DFT results

| Formula | Space group | System | Method | Remark | Result |
|---|---|---|---|---|---|
| GaAl3P4 | P-43m | Cu on Ga's site, an ordered alloy | DFT (r2SCAN) | the spin is unsure | number of unpaired electrons (q = +1) 3; number of unpaired electrons (q = 0) 2; number of unpaired electrons (q = -1) 1; number of unpaired electrons (q = -2) 0.0; Cu local moment for q = +1 (PAW sphere) 0.50 Bohr magnetons; Cu local moment for q = 0 (PAW sphere) 0.41 Bohr magnetons |
| t-zirconium(IV) oxide | - | Nb-on-Zr substitution (NbZr) | DFT (r2SCAN) | the spin is unsure; a lower state may be missing | number of unpaired electrons (q = -3) 0.0 |
| ScAl7N8 | Cm | Au on Sc's site, an ordered alloy | DFT (r2SCAN) | the spin is unsure | number of unpaired electrons (q = +2) 2; number of unpaired electrons (q = +1) 3; number of unpaired electrons (q = 0) 2; number of unpaired electrons (q = -1) 1; number of unpaired electrons (q = -2) 0.0; Au local moment for q = +2 (PAW sphere) 0.46 Bohr magnetons |
| trigonal yttrium oxide fluoride | - | Br-on-O substitution (BrO) | DFT (r2SCAN) | - | number of unpaired electrons (q = +1) 0.0; number of unpaired electrons (q = 0) 1; number of unpaired electrons (q = -1) 0.0 |
| α-molybdenum(IV) telluride | - | Fe at an interstitial site (Feᵢ) | r²SCAN+rVV10 | a lower state may be missing | number of unpaired electrons (q = +1) 3; number of unpaired electrons (q = 0) 2; number of unpaired electrons (q = -1) 3; Fe local moment for q = +1 (PAW sphere) 2.29 Bohr magnetons; Fe local moment for q = 0 (PAW sphere) 2.05 Bohr magnetons; Fe local moment for q = -1 (PAW sphere) 2.15 Bohr magnetons |
| cubic scandium sesquioxide | - | Ar at an interstitial site (Arᵢ) | DFT (r2SCAN) | the spin is unsure; a lower state may be missing; the guest may have taken a host atom's site | number of unpaired electrons (q = +2) 0.0 |
| zinc-blende ZnS | F-43m | interstitial Si | DFT (r2SCAN) | the spin is unsure; a lower state may be missing | number of unpaired electrons (q = 0) 0.0; number of unpaired electrons (q = -1) 1 |
| MgSe₂Zn | No. 115 | Mo at an interstitial site (Moᵢ), alloy with an ordered atomic arrangement | r²SCAN+rVV10 | the spin is unsure; a lower state may be missing | number of unpaired electrons (q = +3) 3; number of unpaired electrons (q = +2) 2; number of unpaired electrons (q = +1) 1; number of unpaired electrons (q = 0) 0.0; number of unpaired electrons (q = -1) 3; Mo local moment for q = +3 (PAW sphere) 2.48 Bohr magnetons |
| orthorhombic Sb2Se3 | Pnma | Sn on Sb's site, on the 4c site with 5 Se neighbours at a mean 2.84 Å | r²SCAN+rVV10 | - | number of unpaired electrons (q = 0) 1; number of unpaired electrons (q = -1) 0.0 |
| B-diniobium pentoxide | - | Pt-on-Nb substitution (PtNb) | DFT (r2SCAN) | the spin is unsure | number of unpaired electrons (q = +2) 3; number of unpaired electrons (q = +1) 2; number of unpaired electrons (q = 0) 1; number of unpaired electrons (q = -1) 0.0; Pt local moment for q = +2 (PAW sphere) 0.71 Bohr magnetons; Pt local moment for q = +1 (PAW sphere) 0.57 Bohr magnetons |
| Al₃N₄Y | No. 8 | Mn-on-Al substitution (MnAl), atomically ordered alloy, substitution at the 2a Wyckoff site, 4 neighbouring N atoms, average site–N distance 1.95 Å | DFT (r2SCAN) | - | number of unpaired electrons (q = +3) 1; number of unpaired electrons (q = +1) 3; number of unpaired electrons (q = 0) 4; number of unpaired electrons (q = -1) 5; Mn local moment for q = +3 (PAW sphere) 1.13 Bohr magnetons; Mn local moment for q = +1 (PAW sphere) 2.93 Bohr magnetons |
| zinc-blende BP | F-43m | Au on B's site | DFT (r2SCAN) | the spin is unsure | number of unpaired electrons (q = +2) 0.0; number of unpaired electrons (q = +1) 1; number of unpaired electrons (q = 0) 0.0; number of unpaired electrons (q = -1) 1; Au local moment for q = +1 (PAW sphere) 0.17 Bohr magnetons; Au local moment for q = -1 (PAW sphere) 0.18 Bohr magnetons |
| Al₇BN₈ | No. 8 | Ag-on-B substitution (AgB), alloy with an ordered atomic arrangement | DFT (r2SCAN) | the spin is unsure | number of unpaired electrons (q = -1) 1; number of unpaired electrons (q = -2) 0.0; Ag local moment for q = -1 (PAW sphere) 0.27 Bohr magnetons |
| AlAs₄In₃ | No. 215 | Sr-on-In substitution (SrIn), alloy with an ordered atomic arrangement | r²SCAN+rVV10 | - | number of unpaired electrons (q = 0) 1; number of unpaired electrons (q = -1) 0.0 |
| AlInP₂ | No. 115 | Ru-on-In substitution (RuIn) | DFT (r2SCAN) | the spin is unsure | number of unpaired electrons (q = +1) 0.0; number of unpaired electrons (q = 0) 1; Ru local moment for q = 0 (PAW sphere) 0.57 Bohr magnetons |
| hafnium(IV) silicate (HfSiO₄) | No. 141 | vanadium-on-Si substitution | DFT (r2SCAN) | - | number of unpaired electrons (q = +1) 0.0; number of unpaired electrons (q = 0) 1; number of unpaired electrons (q = -1) 2; number of unpaired electrons (q = -2) 3; V local moment for q = 0 (PAW sphere) 0.91 Bohr magnetons; V local moment for q = -1 (PAW sphere) 1.74 Bohr magnetons |
| rhombohedral dibismuth tritelluride | No. 166 | Re-on-Bi substitution (ReBi) | r²SCAN+rVV10 | the spin is unsure | number of unpaired electrons (q = +1) 3; number of unpaired electrons (q = 0) 2; Re local moment for q = +1 (PAW sphere) 2.25 Bohr magnetons; Re local moment for q = 0 (PAW sphere) 1.60 Bohr magnetons |
| rhombohedral lanthanum aluminium oxide | - | Ni at an interstitial site (Niᵢ) | DFT (r2SCAN) | a lower state may be missing | number of unpaired electrons (q = +3) 1; number of unpaired electrons (q = +2) 0.0; number of unpaired electrons (q = +1) 1; number of unpaired electrons (q = 0) 0.0; Ni local moment for q = +3 (PAW sphere) 0.28 Bohr magnetons; Ni local moment for q = +1 (PAW sphere) 0.80 Bohr magnetons |
| orthorhombic diantimony trisulfide | - | N at an interstitial site (Nᵢ) | r²SCAN+rVV10 | the spin is unsure; a lower state may be missing | number of unpaired electrons (q = +5) 0.0; number of unpaired electrons (q = +4) 1; number of unpaired electrons (q = +3) 0.0; number of unpaired electrons (q = 0) 1; number of unpaired electrons (q = -1) 0.0; number of unpaired electrons (q = -3) 0.0 |
| InAl3P4 | P-43m | Sn on In's site, an ordered alloy | DFT (r2SCAN) | - | number of unpaired electrons (q = +1) 0.0; number of unpaired electrons (q = 0) 1 |
| rhombohedral BaTiO3 | R3m | Co on Ba's site | DFT (r2SCAN) | - | number of unpaired electrons (q = +2) 3; number of unpaired electrons (q = 0) 3; number of unpaired electrons (q = -1) 2 |
| alpha-gallium sesquioxide | - | Ag at an interstitial site (Agᵢ) | DFT (r2SCAN) | the spin is unsure; a lower state may be missing | number of unpaired electrons (q = +4) 1; number of unpaired electrons (q = +3) 2; number of unpaired electrons (q = +2) 1; number of unpaired electrons (q = +1) 0.0; Ag local moment for q = +4 (PAW sphere) 0.29 Bohr magnetons; Ag local moment for q = +3 (PAW sphere) 0.71 Bohr magnetons |
| silicon carbodiimide nitride (Si₂CN₄) | No. 41 | Re-on-C substitution (ReC) | DFT (r2SCAN) | the spin is unsure | number of unpaired electrons (q = -3) 0.0; Re local moment for q = +2 (PAW sphere) 0.78 Bohr magnetons; Re local moment for q = 0 (PAW sphere) 0.52 Bohr magnetons; Re local moment for q = -2 (PAW sphere) 0.57 Bohr magnetons |
| Al₄AsSb₃ | No. 215 | La-on-Al substitution (LaAl), alloy with an ordered atomic arrangement | r²SCAN+rVV10 | - | number of unpaired electrons (q = +1) 1; number of unpaired electrons (q = 0) 0.0; La local moment for q = +1 (PAW sphere) 0.06 Bohr magnetons |